1. amorphous HfO₂ surface bearing 6.7 OH groups per nm², reaction Hf(NO3)4 → Hf(NO3)3* + NO3* at a full inhibitor layer of (dimethylamino)trimethylsilane (bound by SiMe3(NMe2) + H* → SiC3H9* + C2H7N; 2.5 per nm²), less one molecule per cell,, 1.19 nm² of surface per supercell: HSE06-D3(BJ)//r²SCAN+rVV10 (remark: not checked against measurements; one patch of a glass that a learned potential made) transition-state level, with the zero of energy at the separated reactants -1.70 eV, activation barrier from the adsorbed state 0.32 eV, transition-state energy difference between the inhibited and uninhibited surfaces (inhibited − uninhibited, each at its best site) 0.59 eV, E(adsorbed products) − E(separated reactants) -2.02 eV
2. clean (100) surface of TiN, reaction [C4H9S]* + Si2Cl6 → Cl* + [C4H9S]Si(SiCl3)Cl2 at a full inhibitor layer of butanethiol (bound by BuSH → C4H9S* + ½ H2; 5.6 per nm²), 1.78 nm² of surface per supercell: optB88-vdW//r²SCAN+rVV10 (remark: not checked against measurements; the reference layer relaxed to a lower form; the top may be a constrained point on the way into the layer) transition-state level, with the zero of energy at the separated reactants 2.90 eV
3. bare (111) face of copper, reaction HfCp2Me2 → HfC11H13* + CH3* (HfCp2Me2 = bis(cyclopentadienyl)dimethylhafnium) at a full inhibitor layer of acetic acid (bound by AcOH → C2H3O2* + ½ H2; 6.7 per nm²), less one molecule per cell,, 1.48 nm² of surface per supercell: optB88-vdW//r²SCAN+rVV10 (remark: not checked against measurements; an unconfirmed saddle; the inhibitors move aside, over an unknown barrier) transition-state level, with the zero of energy at the separated reactants 1.03 eV, activation barrier from the adsorbed state 1.77 eV, transition-state energy difference between the inhibited and uninhibited surfaces (inhibited − uninhibited, each at its best site) 1.07 eV
4. bare (110) face of tungsten, reaction [C4H9S]* + Zr(NMe2)4 → NMe2* + [C4H9S]Zr(NMe2)3 (Zr(NMe2)4 = tetrakis(dimethylamido)zirconium) at a full inhibitor layer of butanethiol (bound by BuSH → C4H9S* + ½ H2; 6.1 per nm²), less one molecule per cell,, 1.48 nm² of surface per supercell: r²SCAN+rVV10 (remark: not checked against measurements; from a constrained structure, not a true saddle; the reference layer relaxed to a lower form) transition-state level, with the zero of energy at the separated reactants 4.33 eV, activation barrier from the adsorbed state 5.03 eV
5. bare Mo(110), reaction MoF6 → MoF5* + F* at a full inhibitor layer of pyridine (bound by pyridine → C5H4N* + ½ H2; 4.6 per nm²), 1.54 nm² cell: rev-vdW-DF2//r²SCAN+rVV10 (remark: not checked against measurements; from a constrained structure, not a true saddle; the top may be a constrained point on the way into the layer) transition-state level, with the zero of energy at the separated reactants -0.48 eV, transition-state energy difference between the inhibited and uninhibited surfaces (inhibited − uninhibited, each at its best site) 2.07 eV
6. bare (0001) face of ruthenium, reaction Ru(EtCp)2 → C14H17Ru* + H* (by C-H scission; Ru(EtCp)2 = bis(ethylcyclopentadienyl)ruthenium) at a full inhibitor layer of butyl(dimethylamino)dimethylsilane (bound by SiMe2(nBu)(NMe2) → SiC8H20N* + ½ H2; 1.9 per nm²), 1.57 nm² of surface per supercell: r²SCAN+rVV10 (remark: not checked against measurements; an unconfirmed saddle; the inhibitors move aside, over an unknown barrier) transition-state level, with the zero of energy at the separated reactants 0.23 eV, activation barrier from the adsorbed state 1.02 eV, transition-state energy difference between the inhibited and uninhibited surfaces (inhibited − uninhibited, each at its best site) 2.52 eV
7. amorphous SiO₂ surface bearing 4.1 OH groups per nm², reaction O-H* + Co(iPr-amd)2 → O-Co(iPr-amd)* + HiPr-amd (Co(iPr-amd)2 = bis(N,N'-diisopropylacetamidinato)cobalt) at a full inhibitor layer of (dimethylamino)trimethylsilane (bound by SiMe3(NMe2) + H* → SiC3H9* + C2H7N; 2.8 per nm²), less one molecule per cell,, 1.45 nm² of surface per supercell: optB88-vdW//r²SCAN+rVV10 (remark: not checked against measurements; one patch of a glass that a learned potential made; the slab has a lower form) transition-state level, with the zero of energy at the separated reactants -0.77 eV, activation barrier from the adsorbed state 0.44 eV, transition-state energy difference between the inhibited and uninhibited surfaces (inhibited − uninhibited, each at its best site) 0.47 eV, E(adsorbed products) − E(separated reactants) -1.49 eV, overall reaction energy, separated reactants to separated products -0.19 eV